PBEsol+DMFT gives TaVGe (I4/mmm, No. 139) a largest lasting moment of a d shell in the paramagnet of 0.135 μB, a largest instantaneous moment of a d shell of 1.802 μB and a mass enhancement of the quasiparticles of 1.125.

SCAN gives MnP-type IrSi a density of states within about 0.4 eV of the Fermi level of 0.412 states/eV per atom.

r2SCAN+D3(BJ) predicts that C$_2$N$_2$S (Pbca, No. 61) (+1% biaxial strain in the (100) plane) has a mean electron effective mass of 1.64 m_e.

HSE06 gives Cu$_2$CdGeTe$_4$ (I-4, No. 82) (on the lattice of Cu2ZnGeTe4) a calculated smallest direct gap of 0.693 eV.

M06-SX gives C2Br6Zn (P21/c) (at 2 GPa) a calculated smallest direct gap of 3.977 eV.

PET-MAD-S 1.6+D3(BJ) (machine-learned potential) gives W$_2$MoS$_4$Te$_2$ (Cm, No. 8) (+1% uniaxial strain along [010]) a volume of 21 Å³/atom.

r2SCAN-L gives thortveitite-type In$_2$Ge$_2$O$_7$ (+4.5% shear strain between [001] and [010]) a hole mass (harmonic mean over directions) of 1.276 m_e, an energy relative to the unstrained cell of 5.330 meV/atom and a shear stress of 2.936 GPa.

SOGGA gives Au$_5$InF$_8$ (C2/m, No. 12) (remark: doubtful: it includes the strain energy of another functional's geometry) a formation energy of -0.9 eV/atom.

optB88-vdW predicts that Cd$_5$HgO$_6$ (C2/m, No. 12) (+0.8% biaxial strain in the (001) plane) has a density of states within about 0.4 eV of the Fermi level of 0.303 states/eV per atom, an energy relative to the unstrained cell of 1.073 meV/atom and a mean in-plane stress, positive in tension of 1.593 GPa.

HSE06 gives W$_2$MnPtNi$_2$ (P4mm, No. 99) (+0.8% biaxial strain in the (100) plane) a calculated band gap of 0.0 eV.

PBEsol+DMFT predicts that Mn$_5$PtCo$_6$ (Cmmm, No. 65) has a calculated band gap of 0.0 eV.

PET-OMat-S (machine-learned potential) predicts that WPd$_7$ (Fm-3m, No. 225) has a shear modulus (Hill average) of 74.28 GPa, a Young's modulus (Hill average) of 198.0 GPa, an elastic constant C11 of 257.9 GPa, an elastic constant C12 of 166.7 GPa, an elastic constant C44 of 103.0 GPa and a Poisson's ratio (Hill average) of 0.333.